Simulation summary

Formula	Symmetry	Theory	Result
In3Se2S2	C2/m	r²SCAN+rVV10	particle elongation (Gibbs–Wulff construction) 1.23; Wulff shape flatness 1.26; proportion of the equilibrium particle surface occupied by the dominant facet type 16 %; surface energy weighted by Wulff facet area fractions 0.401 J m⁻²; E_f of a 5 nm nanoparticle -0.606 eV atom⁻¹; equilibrium morphology sphericity 0.93
MgHf3N	Cmcm	the RPA on formation and cohesion (on r²SCAN's orbitals)	E_f (RPA) -0.65 eV atom⁻¹; cohesive energy in the random-phase approximation 5.69 eV atom⁻¹
PtPb2	I4/mcm	r²SCAN	magnetic moment per atom 0.00 μB/atom
MnRh4In3 (100)	P4/mmm	RPBE	ΔE_H (RPBE) -0.54 eV; RPBE Ead(OH) -0.04 eV; ΔE(*H) − ΔE(*OH) (GGA-RPBE) -0.50 eV